Simulation summary

Task: estimate the WC result for ordered Zr₀.₃₇₅Hf₀.₆₂₅Si (space group Pm, monoclinic) (fixed Zr₃Ti₅Si₈ cell).
Answer: D(E) averaged from about 0.4 eV below to about 0.4 eV above EF 0.255 states/eV per atom

Q: What does r²SCAN give for PtCo₅Al₆ (space group Cmmm, orthorhombic)?
A: The D(E) averaged from about 0.4 eV below to about 0.4 eV above EF is 0.376 states/eV per atom, the spin polarisation near the Fermi level is 39.03 % and the maximum spin magnetic moment on a single atom is 0.745 μ_B.

Q: What does r²SCAN give for Heusler Co₂MnGa?
A: The D(E) averaged from about 0.4 eV below to about 0.4 eV above EF is 0.794 states/eV per atom, the spin polarisation near the Fermi level is 7.43 % and the maximum spin magnetic moment on a single atom is 3.049 μ_B.
In the lab, Co2MnGa (Fm-3m) shows an ordered moment of 3 μB (L21, for Mn).

Task: estimate the r2SCAN+rVV10 result for Hf2TiV2Se10 (space group P-3m1).
Answer: D(E) averaged from about 0.4 eV below to about 0.4 eV above EF 0.379 states/eV per atom, spin polarisation near the Fermi level 60.93 % and maximum spin magnetic moment on a single atom 1.460 μ_B

Q: What does r²SCAN give for Cs₃RbIr₂Cl₂Br₁₀ (space group Pmm2, orthorhombic) (external pressure of 4 GPa)?
A: The D(E) averaged from about 0.4 eV below to about 0.4 eV above EF is 0.531 states/eV per atom and the maximum spin magnetic moment on a single atom is 0.569 μ_B.

Task: estimate the r²SCAN result for VCu₂ (space group Cmcm, orthorhombic).
Answer: D(E) averaged from about 0.4 eV below to about 0.4 eV above EF 0.754 states/eV per atom

Task: estimate the r²SCAN result for Ni₈Bi₂P (space group Immm, orthorhombic).
Answer: D(E) averaged from about 0.4 eV below to about 0.4 eV above EF 0.819 states/eV per atom

Q: What does r2SCAN+D3(BJ) give for C₆Cl₂As₂S₄ (space group P2₁/c, monoclinic)?
A: The D(E) averaged from about 0.4 eV below to about 0.4 eV above EF is 0.086 states/eV per atom.

Task: estimate the HISS result for HgSnBi₂ (space group Pm3̄m, cubic).
Answer: D(E) averaged from about 0.4 eV below to about 0.4 eV above EF 0.471 states/eV per atom

Task: estimate the r²SCAN result for δ-MoN (space group P63mc) (at 20 GPa).
Answer: D(E) averaged from about 0.4 eV below to about 0.4 eV above EF 0.357 states/eV per atom

Task: estimate the BEEF-vdW result for BaLuP2O8 (space group P-3m1) (-2% biaxial strain in the (0001) plane).
Answer: D(E) averaged from about 0.4 eV below to about 0.4 eV above EF 0.784 states/eV per atom, energy difference ΔE with respect to the unstrained lattice 6.162 meV/atom and average in-plane stress (tensile positive) -2.877 GPa

Task: estimate the GGA-PBEsol result for RbPdAu3C6N6 (space group P312) (on the lattice of KPdAu3C6N6) (remark: doubtful: the average over energy may be far from the value at the Fermi level itself, and can even change the other way).
Answer: D(E) averaged from about 0.4 eV below to about 0.4 eV above EF 0.329 states/eV per atom

Q: What does LAK give for WCo₂Ni (space group I4/mmm, tetragonal) (external pressure of 5 GPa)?
A: The D(E) averaged from about 0.4 eV below to about 0.4 eV above EF is 0.487 states/eV per atom and the maximum spin magnetic moment on a single atom is 1.743 μ_B.

Q: What does MS-PBEl give for Sc₃PtGaAl₂SnGe (space group Ima2, orthorhombic)?
A: The D(E) averaged from about 0.4 eV below to about 0.4 eV above EF is 0.450 states/eV per atom.

Q: What does r2SCAN-L give for Ag₃AlF₈ (space group C222, orthorhombic) (ε_[100] = -1%, uniaxial)?
A: The D(E) averaged from about 0.4 eV below to about 0.4 eV above EF is 0.520 states/eV per atom.

Task: estimate the WC result for FePtSe4 (space group P21/c) (on the lattice of FeNiSe4).
Answer: D(E) averaged from about 0.4 eV below to about 0.4 eV above EF 0.653 states/eV per atom

Q: What does HSE06 give for Nb₄Mn₄Ni₄Tl₃Ga (space group P4̄3m, cubic) (fixed Nb₄Mn₄Ni₄Al₃Ga cell)?
A: The D(E) averaged from about 0.4 eV below to about 0.4 eV above EF is 0.529 states/eV per atom.

Task: estimate the optB88-vdW result for Sn₉C₇ (space group P3m1, trigonal).
Answer: D(E) averaged from about 0.4 eV below to about 0.4 eV above EF 0.270 states/eV per atom

Q: What does WC give for ZrRhGa (space group Pnma)?
A: The D(E) averaged from about 0.4 eV below to about 0.4 eV above EF is 0.617 states/eV per atom.

Q: What does mTASK give for Nb₅Ir₇ (space group Pmm2, orthorhombic) (external pressure of 8 GPa) (remark: doubtful: the average over energy may be far from the value at the Fermi level itself, and can even change the other way)?
A: The D(E) averaged from about 0.4 eV below to about 0.4 eV above EF is 0.710 states/eV per atom.

Task: estimate the vdW-DF3-opt2 result for TaTi₃SiC₂ (space group Cmcm, orthorhombic).
Answer: D(E) averaged from about 0.4 eV below to about 0.4 eV above EF 0.417 states/eV per atom

Task: estimate the LDA result for ZrTiN2 (space group C2) (-4.5% biaxial strain in the (010) plane).
Answer: D(E) averaged from about 0.4 eV below to about 0.4 eV above EF 0.364 states/eV per atom

Task: estimate the SCAN result for TaNb2Cu2Al7 (space group Cm).
Answer: D(E) averaged from about 0.4 eV below to about 0.4 eV above EF 0.524 states/eV per atom

Q: What does r²SCAN give for CaAg₂Se₄ (space group I4₁/a, tetragonal) (external pressure of 3 GPa)?
A: The D(E) averaged from about 0.4 eV below to about 0.4 eV above EF is 0.297 states/eV per atom.